Computed values

Li2CrH6 (space group P-62m) by r²SCAN → energy of formation -0.2 eV/atom